Calculated properties

With rVV10, we obtain for C4Cl3CoO4Ge (R3) (at 2 GPa) a minimum optical phonon frequency ω_min at the Γ point (imaginary modes negative) of 76.01 cm⁻¹. Calculations on 4H hexagonal silver (+2% [11-20] uniaxial strain) with MEAM (force field) yield an E_strain of 1.750 meV atom⁻¹ and a uniaxial tensile stress (negative in compression) of 1.567 GPa. Calculations on trigonal intermetallic Ti2WPt3 (P3m1) (pressurized to 12 GPa) with GGA-PBEsol yield a mean atomic volume of 15 Å³ per atom. With GGA-PBEsol, we obtain for TiV2CrN4 (Cmmm) (remark: doubtful) a mean atomic volume of 9 Å³ per atom. Calculations on trigonal scandium titanium nitride (Sc2TiN3) (P-3m1) with PBEsol+DMFT yield a largest local d moment surviving at long times in the paramagnet of 0.068 μ_B, a largest instantaneous d-shell moment m_inst of 1.371 μ_B and a ratio of the quasiparticle effective mass to the band mass of 1.119. With r²SCAN, we obtain for tetragonal intermetallic RuRhNi2Cu8 (I4/mmm) a mean atomic volume of 12 Å³ per atom. With rVV10, we obtain for triclinic C14H26NiO6 (P-1) a total magnetic moment per atom of 0.0 Bohr magnetons per atom. Calculations on B1 chromium monocarbide (biaxial ε∥ = -3%, (001) plane) with MACE-MPA-0 (machine-learned potential) (remark: without LO-TO splitting) yield a highest phonon wavenumber at q = 0 (without LO–TO splitting) of 413 cm⁻¹. With MACE-MPA-0 (machine-learned potential), we obtain for α-quartz silica (+1.5% shear deformation between [0001] and [11-20]) an E_strain of 0.492 meV atom⁻¹ and a shear stress of 0.782 GPa. With r²SCAN+D3(BJ), we obtain for monoclinic C4H3RuO4P (Cc) a theoretical Eg^dir of 3.464 eV. With PET-OMAD-S+D3(BJ) (machine-learned potential), we obtain for C17H22B10 (P-1) (at 0.5 GPa) a minimum optical phonon frequency ω_min at the Γ point (imaginary modes negative) of 44.83 cm⁻¹. With r²SCAN, we obtain for orthorhombic intermetallic TaRhCoPt (Pmmm) (+0.5% [001] uniaxial strain) a DOS within ~0.2 eV of EF of 0.298 states/eV per atom, a Fermi velocity averaged over the Fermi surface of 3.811 10⁵ m/s, a spin polarization near the Fermi level of -65.78 %, a max. atomic spin moment ms of 1.227 μ_B, an E_strain of 0.322 meV atom⁻¹ and a uniaxial tensile stress (negative in compression) of 1.453 GPa. Calculations on trigonal zinc molybdenum nitride (ZnMoN2) (P3m1) with GGA-PBEsol yield a formation enthalpy of 0.0 eV/atom. Calculations on orthorhombic Nb2Co2GeGa (Pmc21) with SG4 yield a DOS within ~0.4 eV of EF of 0.721 states/eV per atom. Calculations on orthorhombic intermetallic TaNb11 (Immm) (+1% biaxial strain parallel to (010), zero out-of-plane strain) with r²SCAN yield a DOS within ~0.4 eV of EF of 1.413 states/eV per atom, an E_strain of 3.655 meV atom⁻¹ and a mean in-plane stress (negative in compression) of 3.639 GPa. With r²SCAN, we obtain for alpha-TiAu a 589 nm reflectivity of 57.26 %, a RI at 589 nm of 3.560, an optical constant k at λ = 589 nm of 3.539, a RI at 193 nm of 1.342 and an optical constant k at λ = 193 nm of 2.372.